DFT results

| Crystal | Space group | Case | Theory | Result |
|---|---|---|---|---|
| Ti4WRu3 | P4/mmm | Ta substituting for Ti (8-fold site), 1 in 16 | r2SCAN meta-GGA | unit-cell edge length a 3.083 angstrom; c-axis lattice parameter 12.53 angstrom; average nearest-neighbor distance at the 8-coordinate dopant site 2.672 angstrom; change in cell volume per atom 0.646 % |
| intermetallic FeZn2(001) slab | Cmcm | slab thickness = 6.3 Å | HSE06 hybrid DFT | density of states N(E) averaged over approximately E_F ± 0.2 eV 0.332 states/eV per atom; largest single-site spin moment (m_max) 3.240 μ_B |